DFT results

At the PBE0-D3(BJ)//ωB97X-D3(BJ) level, gaseous RuCl(OH) (name: chloro(hydroxo)ruthenium) (remark: not checked against measurements) shows an IE_v of 9.60 eV, an adiabatic IE of 9.09 eV, a vertical electron affinity of 1.79 eV, an adiabatic electron affinity (EA_a) of 1.89 eV and a first VDE of the corresponding monoanion of 2.00 eV.
At the CCSD(T)//ωB97X-D3(BJ) level, gaseous TeEt2 (name: diethyltellurium) (remark: not checked against measurements) shows an IE_v of 7.68 eV and an adiabatic IE of 7.65 eV.
At the PBE0-D3(BJ)//ωB97X-D3(BJ) level, gaseous C6F5 (name: pentafluorophenyl radical) (remark: not checked against measurements) shows an IE_v of 9.91 eV, a vertical electron affinity of 2.69 eV and a first VDE of the corresponding monoanion of 3.39 eV.
According to ωB97M-V//ωB97X-D3(BJ), gaseous Al(tBu)3 (name: tris(tert-butyl)aluminium) has an IE_v of 8.20 eV and an adiabatic IE of 7.44 eV.
According to CCSD(T)//ωB97X-D3(BJ), gaseous GaMe3(OH2) (name: aquatrimethylgallium) (remark: not checked against measurements) has an IE_v of 9.18 eV and an adiabatic IE of 8.00 eV.
According to B2GP-PLYP-D3(BJ)//ωB97X-D3(BJ), gaseous Rh(OMe)2 (name: dimethoxorhodium) (remark: not checked against measurements) has an IE_v of 8.50 eV, an IP_ad (cation rearranges during geometry optimization) of 6.85 eV, a vertical electron affinity of 1.04 eV, an AEA (anion rearranges) of 1.79 eV and a VDE (rearranged anion) of 2.20 eV.
At the B2GP-PLYP-D3(BJ)//ωB97X-D3(BJ) level, gaseous YF3 (name: yttrium trifluoride) (remark: not checked against measurements) shows an IE_v of 13.40 eV, a vertical electron affinity of 0.81 eV, an adiabatic electron affinity (EA_a) of 1.04 eV and a first VDE of the corresponding monoanion of 1.27 eV.
According to r2SCAN-D4//ωB97X-D3(BJ), gaseous ReO3Cl (name: chlorotrioxorhenium) (remark: not checked against measurements) has an IE_v of 11.96 eV, an adiabatic IE of 11.75 eV, a vertical electron affinity of 1.28 eV, an adiabatic electron affinity (EA_a) of 1.76 eV and a first VDE of the corresponding monoanion of 2.35 eV.
At the PBE0-D3(BJ)//ωB97X-D3(BJ) level, gaseous AcOEt (name: ethyl acetate) shows an IE_v of 10.14 eV and an adiabatic IE of 9.72 eV.
According to CCSD(T)//ωB97X-D3(BJ), gaseous AuO (name: gold monoxide) (remark: not checked against measurements) has an IE_v of 9.95 eV, an adiabatic IE of 9.97 eV, a vertical electron affinity of 2.44 eV, an adiabatic electron affinity (EA_a) of 2.46 eV and a first VDE of the corresponding monoanion of 2.43 eV.
At the PBE0-D3(BJ)//ωB97X-D3(BJ) level, gaseous ZrCl(NMe2)2 (name: chlorobis(dimethylamido)zirconium) (remark: not checked against measurements) shows an IE_v of 5.98 eV, an adiabatic IE of 5.91 eV, a vertical electron affinity of 0.21 eV, an adiabatic electron affinity (EA_a) of 0.28 eV and a first VDE of the corresponding monoanion of 0.37 eV.
According to ωB97M-V//ωB97X-D3(BJ), gaseous BH(NMe2)2 (name: bis(dimethylamino)borane) has an IE_v of 7.85 eV.
At the PBE0-D3(BJ)//ωB97X-D3(BJ) level, gaseous ZnEt(nPr) (name: ethyl(propyl)zinc) shows an IE_v of 8.34 eV.
At the B2GP-PLYP-D3(BJ)//ωB97X-D3(BJ) level, gaseous MoOBr3 (name: tribromooxomolybdenum) (remark: not checked against measurements) shows an IE_v of 8.16 eV, an adiabatic IE of 8.02 eV, a vertical electron affinity of 2.47 eV, an adiabatic electron affinity (EA_a) of 2.96 eV and a first VDE of the corresponding monoanion of 3.23 eV.
At the ωB97M-V//ωB97X-D3(BJ) level, gaseous FeF3 (name: iron trifluoride) (remark: not checked against measurements) shows an IE_v of 13.47 eV, an adiabatic IE of 12.77 eV, a vertical electron affinity of 3.17 eV, an adiabatic electron affinity (EA_a) of 3.51 eV and a first VDE of the corresponding monoanion of 3.92 eV.
At the B2GP-PLYP-D3(BJ)//ωB97X-D3(BJ) level, gaseous InH2F (name: fluorodihydridoindium) (remark: not checked against measurements) shows an IE_v of 11.36 eV, an IP_ad (cation rearranges during geometry optimization) of 8.08 eV, a vertical electron affinity of 0.26 eV, an adiabatic electron affinity (EA_a) of 0.82 eV and a first VDE of the corresponding monoanion of 1.72 eV.
According to ωB97M-V//ωB97X-D3(BJ), gaseous VBr3 (name: vanadium tribromide) (remark: not checked against measurements; unsure, as CCSD(T) disagrees) has an IE_v of 9.47 eV and an adiabatic IE of 9.20 eV.
According to PBE0-D3(BJ)//ωB97X-D3(BJ), gaseous RhCp(CO)(CNMe) (name: carbonyl(cyclopentadienyl)(methyl isocyanide)rhodium) (remark: not checked against measurements) has an IE_v of 6.71 eV, an adiabatic IE of 6.51 eV, an adiabatic electron affinity (EA_a) of 0.19 eV and a first VDE of the corresponding monoanion of 1.28 eV.
At the B2GP-PLYP-D3(BJ)//ωB97X-D3(BJ) level, gaseous Co(CO)2(NO)(CNMe) (name: dicarbonyl(methyl isocyanide)(nitrosyl)cobalt) (remark: an electronic state is unsure) shows an IE_v of 8.18 eV.
According to PBE0-D3(BJ)//ωB97X-D3(BJ), gaseous BH2(NCO) (name: (isocyanato)borane) (remark: not checked against measurements) has an IE_v of 10.84 eV, an adiabatic IE of 10.44 eV, an adiabatic electron affinity (EA_a) of 0.39 eV and a first VDE of the corresponding monoanion of 0.49 eV.
At the ωB97M-V//ωB97X-D3(BJ) level, gaseous WOCl (name: chlorooxotungsten) (remark: not checked against measurements) shows an IE_v of 9.11 eV, an adiabatic IE of 8.53 eV and a vertical electron affinity of 1.88 eV.
At the ωB97M-V//ωB97X-D3(BJ) level, gaseous AlH2(CF3) (name: dihydrido(trifluoromethyl)aluminium) shows an IE_v of 11.38 eV.
At the ωB97M-V//ωB97X-D3(BJ) level, gaseous CFBr2 (name: dibromofluoromethyl radical) (remark: not checked against measurements) shows an IE_v of 8.77 eV, a vertical electron affinity of 0.92 eV, an adiabatic electron affinity (EA_a) of 2.34 eV and a first VDE of the corresponding monoanion of 3.49 eV.
According to ωB97M-V//ωB97X-D3(BJ), gaseous SiO(OH)2 (name: dihydroxooxosilicon) (remark: not checked against measurements) has an IE_v of 11.00 eV, an adiabatic IE of 10.35 eV, an adiabatic electron affinity (EA_a) of 0.52 eV and a first VDE of the corresponding monoanion of 1.75 eV.